Simulation summary

LDA gives CsYCdBr6 [P312] a G_H of 3.48 GPa, a VRH-averaged elastic modulus E of 9.45 GPa, an elastic modulus C11 of 29.52 GPa, an elastic modulus C12 of 16.96 GPa and an elastic modulus C13 of 14.07 GPa.
PET-OMat-S (machine-learned potential) gives V2Pd [Fmmm, #69] a G_H of 54.96 GPa, a VRH-averaged elastic modulus E of 149.8 GPa, a structural energy difference relative to the P4/nmm form of 22.70 meV per atom, a Poisson's ratio (Voigt–Reuss–Hill average) of 0.363, a longitudinal wave velocity of the polycrystalline aggregate of 5.576 km/s and a S-wave velocity of the polycrystalline material of 2.584 km/s.
MACE-MPA-0 (machine-learned potential) gives Hf4CuGa [I422, #97] a G_H of 38.50 GPa, a VRH-averaged elastic modulus E of 104.1 GPa, an elastic modulus C11 of 162.1 GPa, an elastic modulus C12 of 114.6 GPa, an elastic modulus C13 of 87.25 GPa and an elastic modulus C33 of 159.0 GPa.
SevenNet-0 (machine-learned potential) predicts that Ca4SOF4 [C2/m, #12] has a G_H of 33.50 GPa, a VRH-averaged elastic modulus E of 86.92 GPa, a Poisson's ratio (Voigt–Reuss–Hill average) of 0.297, a longitudinal wave velocity of the polycrystalline aggregate of 6.265 km/s, a S-wave velocity of the polycrystalline material of 3.364 km/s and a θ_D from the mean sound velocity of 444.3 K.
r²SCAN gives ordered Ge0.125Si0.875 [Pmm2, #25] a G_H of 67.84 GPa, a VRH-averaged elastic modulus E of 164.2 GPa, a Poisson's ratio (Voigt–Reuss–Hill average) of 0.210, a Vickers hardness predicted by an empirical model of 10.24 GPa and a longitudinal wave velocity of the polycrystalline aggregate of 8.212 km/s.
PET-OMat-S (machine-learned potential) predicts that Ag4TiTe3S [Cm, #8] has a G_H of 13.12 GPa, a VRH-averaged elastic modulus E of 34.94 GPa, a maximum phonon frequency at Γ (simulation cell) of 348.1 cm⁻¹, a mixing enthalpy with respect to I-42m Ag4TiTe4 and I-42m Ag4TiS4 of 4.471 meV per atom, a Poisson's ratio (Voigt–Reuss–Hill average) of 0.332 and a longitudinal wave velocity of the polycrystalline aggregate of 2.977 km/s.
SevenNet-l3i5 (machine-learned potential) gives W2Co3Cu [R-3m] a G_H of 127.6 GPa, a VRH-averaged elastic modulus E of 332.9 GPa, an elastic modulus C11 of 486.4 GPa, an elastic modulus C12 of 182.6 GPa, an elastic modulus C13 of 198.9 GPa and an elastic modulus C33 of 420.5 GPa.
PET-OMat-S+D3(BJ) (machine-learned potential) gives Mg2HgZn5Se8 [P3m1] a G_H of 20.38 GPa, a VRH-averaged elastic modulus E of 54.53 GPa, an elastic modulus C11 of 84.42 GPa, an elastic modulus C12 of 43.96 GPa, an elastic modulus C13 of 36.42 GPa and an elastic modulus C33 of 103.2 GPa.
HSE06 predicts that MgNb2Rh3 [P4/mmm, #123] has a G_H of 52.39 GPa, a VRH-averaged elastic modulus E of 143.1 GPa, an elastic modulus C11 of 211.1 GPa, an elastic modulus C12 of 175.6 GPa, an elastic modulus C13 of 142.9 GPa and an elastic modulus C33 of 260.8 GPa.
PBEsol predicts that magnesium germanium diarsenide (MgGeAs2) [I-42d, #122] has a G_H of 24.84 GPa, a VRH-averaged elastic modulus E of 65.09 GPa, an elastic modulus C11 of 85.75 GPa, an elastic modulus C12 of 43.82 GPa, an elastic modulus C13 of 47.70 GPa and an elastic modulus C33 of 67.43 GPa.
SevenNet-0+D3(BJ) (machine-learned potential) gives ThTeF2 [Pmmn, #59] a G_H of 30.02 GPa, a VRH-averaged elastic modulus E of 80.71 GPa, a Poisson's ratio (Voigt–Reuss–Hill average) of 0.344, a longitudinal wave velocity of the polycrystalline aggregate of 3.839 km/s, a S-wave velocity of the polycrystalline material of 1.872 km/s and a θ_D from the mean sound velocity of 233.5 K.
rVV10 gives ZrSn2S5Se [Cm, #8] a G_H of 18.08 GPa, a VRH-averaged elastic modulus E of 46.12 GPa and a Poisson's ratio (Voigt–Reuss–Hill average) of 0.276.
PET-OMAD-S (machine-learned potential) predicts that IrPdSi [F-43m, #216] has a G_H of 79.85 GPa, a VRH-averaged elastic modulus E of 213.7 GPa, an elastic modulus C11 of 397.3 GPa, an elastic modulus C12 of 131.4 GPa, an elastic modulus C44 of 56.03 GPa and a Poisson's ratio (Voigt–Reuss–Hill average) of 0.338.
SevenNet-l3i5 (machine-learned potential) predicts that Mg4STeSe2 [Amm2, #38] has a G_H of 18.38 GPa, a VRH-averaged elastic modulus E of 48.20 GPa, a maximum phonon frequency at Γ (simulation cell) of 303.9 cm⁻¹, a mixing enthalpy with respect to Amm2 Mg4STe3 and Amm2 Mg4SSe3 of 13.34 meV per atom, a Poisson's ratio (Voigt–Reuss–Hill average) of 0.311 and a longitudinal wave velocity of the polycrystalline aggregate of 4.640 km/s.
PET-OMat-S (machine-learned potential) gives ScSbFe2O6 [R3, #146] (remark: not the ground state) a G_H of 69.55 GPa, a VRH-averaged elastic modulus E of 182.3 GPa, an elastic modulus C11 of 268.8 GPa, an elastic modulus C12 of 128.7 GPa, an elastic modulus C13 of 108.8 GPa and an elastic modulus C33 of 224.6 GPa.
PBEsol gives A15 trimolybdenum silicide [Pm-3n, #223] a G_H of 142.3 GPa, a VRH-averaged elastic modulus E of 363.2 GPa, an elastic modulus C11 of 508.0 GPa, an elastic modulus C12 of 151.8 GPa, an elastic modulus C44 of 122.4 GPa and a Poisson's ratio (Voigt–Reuss–Hill average) of 0.276. When it is measured, the Young's modulus is 295 GPa (A15), the C11 is 505 GPa (single crystal, nanoindentation) and the C44 is 130 GPa (single crystal, nanoindentation).
PBEsol predicts that Ba3Zr2SnO9 [P-3m1] has a G_H of 95.70 GPa, a VRH-averaged elastic modulus E of 239.4 GPa, an elastic modulus C11 of 284.5 GPa, an elastic modulus C12 of 94.81 GPa and an elastic modulus C13 of 101.6 GPa.
SevenNet-0 (machine-learned potential) predicts that ordered AgI0.75Br0.25 [I-42m, #121] has a G_H of 4.80 GPa, a VRH-averaged elastic modulus E of 13.47 GPa, an elastic modulus C11 of 26.72 GPa, an elastic modulus C12 of 21.53 GPa, an elastic modulus C13 of 21.46 GPa and an elastic modulus C33 of 26.80 GPa.
PBEsol predicts that zinc-blende aluminium arsenide [F-43m, #216] (pressure: 3 GPa) has a G_H of 39.40 GPa, a VRH-averaged elastic modulus E of 102.3 GPa, an elastic modulus C11 of 119.2 GPa, an elastic modulus C12 of 67.56 GPa and an elastic modulus C44 of 52.31 GPa. In experiments on AlAs (F-43m) at ambient pressure, the shear modulus is 42.4 GPa, the Young's modulus is 116 GPa and the C11 is 120.2 GPa. In experiments on AlAs (cubic, F-43m) at ambient pressure, the C44 is 59.4 GPa (298 K). In experiments on AlAs (zinc blende, F-43m) at ambient pressure, the C12 is 57.2 GPa (300 K).
PBEsol gives rock-salt yttrium monoantimonide [Fm-3m, #225] (remark: doubtful) a G_H of 38.29 GPa, a VRH-averaged elastic modulus E of 96.08 GPa, an elastic modulus C11 of 162.5 GPa, a Poisson's ratio (Voigt–Reuss–Hill average) of 0.255, a longitudinal wave velocity of the polycrystalline aggregate of 4.364 km/s and a S-wave velocity of the polycrystalline material of 2.504 km/s.
EAM (force field) gives Mo2W5 [R-3m, #166] a G_H of 147.5 GPa, a VRH-averaged elastic modulus E of 379.1 GPa, an elastic modulus C11 of 488.7 GPa, an elastic modulus C12 of 195.0 GPa, an elastic modulus C13 of 197.0 GPa and an elastic modulus C33 of 489.2 GPa.
PET-MAD-S 1.6 (machine-learned potential) predicts that CuAlGaS3Br [Cm, #8] has a G_H of 25.31 GPa, a VRH-averaged elastic modulus E of 64.18 GPa, a maximum phonon frequency at Γ (simulation cell) of 446.9 cm⁻¹, a mixing enthalpy with respect to Cm CuGa2S3Br and Cm CuAl2S3Br of -2.518 meV per atom, a Poisson's ratio (Voigt–Reuss–Hill average) of 0.268 and a longitudinal wave velocity of the polycrystalline aggregate of 4.640 km/s.
PET-OMAD-S (machine-learned potential) gives Ti3MoSi2Ge2 [Pmm2] a G_H of 58.87 GPa, a VRH-averaged elastic modulus E of 155.3 GPa, a Poisson's ratio (Voigt–Reuss–Hill average) of 0.319, a longitudinal wave velocity of the polycrystalline aggregate of 6.027 km/s, a S-wave velocity of the polycrystalline material of 3.104 km/s and a θ_D from the mean sound velocity of 419.8 K.
PET-OMat-S (machine-learned potential) gives Hf2RuCu [Fm-3m, #225] a G_H of 40.98 GPa, a VRH-averaged elastic modulus E of 113.1 GPa, an elastic modulus C11 of 193.0 GPa, an elastic modulus C12 of 138.7 GPa, an elastic modulus C44 of 54.01 GPa and a Poisson's ratio (Voigt–Reuss–Hill average) of 0.380.